DFT results

| Crystal | Space group | System | Theory | Remark | Result |
|---|---|---|---|---|---|
| SmBO3 | P-1 | Mg on Sm's site, site 2i at 0.06 0.35 0.27 | r²SCAN with HSE06 band edges | further charges may be stable | emission width at 300 K (electron capture at charge 0) 0.82 eV |
| Cs2Te3 | Cmc2_1 | I_Te defect, 8b site (0.25, 0.33, 0.85) | r²SCAN+rVV10 with HSE06 band edges | further charges may be stable | emission width at 300 K (hole capture at charge 0) 0.23 eV |
| KErO2 | R-3m | Mg_Er defect | r²SCAN with HSE06 band edges | - | emission width at 300 K (electron capture at charge 0) 0.67 eV |
| langasite-type Ca3Al3NbSi2O14 | - | B_Si defect | r²SCAN with HSE06 band edges | - | emission width at 300 K (electron capture at charge 0) 0.89 eV |
| MgCN2 | R-3m | Cu_Mg defect | r²SCAN with HSE06 band edges | - | emission width at 300 K (electron capture at charge 0) 0.65 eV |
| high-temperature hexagonal BaAl2O4 | - | V_O defect, on the 2c lattice site with fractional coordinates 1/3, 2/3, 0.25 | r²SCAN with HSE06 band edges | further charges may be stable; The perfect crystal gains by a distortion that a defect or a carrier set off in another calculation, so it is probably unstable at 0 K, and these numbers are for the undistorted form | emission width at 300 K (electron capture at charge +2) 0.78 eV |
| BiB2O4F | P3_2 | Sn_Bi defect | r²SCAN with HSE06 band edges | - | emission width at 300 K (electron capture at charge 0) 0.79 eV |
| Ba3Ca2Si2N6 | C2/c | C on N's site, site 8f at 0.21 0.09 0.45 | r²SCAN with HSE06 band edges | - | emission width at 300 K (electron capture at charge 0) 0.46 eV |